DFT results

Q: What does rVV10 give for ordered GeS0.5SeTe0.5 (P3m1)?
A: The formation enthalpy is -0.08 eV atom⁻¹.

Q: What does PBEsol0 give for Au1 P1 Sr2 (Fm-3m)?
A: The calculated bandgap is 1.42 eV.